| Crystal | Space group | System | Functional | Remark | γ_surf [J m⁻²] |
|---|---|---|---|---|---|
| BrNaO₂S | #11 | (010) facet, 8.2 Å thick layer | GGA-PBEsol | - | 0.12 |
| ordered Zr₀.₅Ti₀.₅Ge₀.₅Si₁.₅ | #5 | (100) facet, 8.7 Å thick layer | GGA-PBEsol | - | 1.73 |
| Nb₂Sn₃ | #64 | (001) facet, 14.2 Å thick layer | HSE | doubtful: it includes the strain energy of another functional's geometry | 1.49 |
| Ag₅Cu₄ | #157 | (101̄0) facet, 8.3 Å thick layer | DFT-LDA | doubtful: it includes the strain energy of another functional's geometry | 1.42 |
| TaNbC | P3m1 | (11-20) surface, 6.2 Å film | HSE | doubtful: it includes the strain energy of another functional's geometry | 3.68 |
| RhSnY₂ | #11 | (010) facet, 7.7 Å thick layer | PET-MAD-S 1.6 (machine-learned potential) | - | 1.25 |
| GeLaORh | #129 | (100) facet, 6.2 Å thick layer | HSE | doubtful: it includes the strain energy of another functional's geometry | 1.33 |
| AsKRb₂ | #194 | (112̄0) facet, 14.6 Å thick layer | rMS-RPBEl | doubtful: it includes the strain energy of another functional's geometry | 0.19 |
| Al₃Ir | #62 | (100) facet, 10.6 Å thick layer | sX-LDA | doubtful: it includes the strain energy of another functional's geometry | 2.15 |
| CuRh₃Zn₂ | #65 | (010) facet, 6.3 Å thick layer | GGA-PBEsol | - | 2.01 |
| ordered In₀.₇₅Ga₀.₂₅P₀.₂₅Sb₀.₇₅ | #160 | (112̄0) facet, 4.4 Å thick layer | HSE | doubtful: it includes the strain energy of another functional's geometry | 0.35 |
| W2PtPd3 | Pmm2 | (110) surface, 4.5 Å film | HSE | doubtful: it includes the strain energy of another functional's geometry | 2.00 |